rhombohedral Cs₃AuSe₂ (space group R3̄c, rhombohedral)
functional: r2SCAN+rVV10
magnitude of the Au quadrupole coupling constant: 712 MHz
maximum gold nuclear quadrupole resonance (NQR) frequency: 356 MHz

orthorhombic CoIr (space group Pmmn, orthorhombic)
functional: r2SCAN
magnitude of the Ir quadrupole coupling constant: 24.3 MHz
maximum iridium nuclear quadrupole resonance (NQR) frequency: 13.0 MHz

monoclinic BiOs₂O₆ (space group C2/c, monoclinic)
functional: r2SCAN
magnitude of the Os quadrupole coupling constant: 354 MHz
maximum osmium nuclear quadrupole resonance (NQR) frequency: 193 MHz

NaHgInCl6 (space group P-31c)
functional: r2SCAN+rVV10
magnitude of the Hg quadrupole coupling constant: 32.1 MHz
maximum mercury nuclear quadrupole resonance (NQR) frequency: 16.0 MHz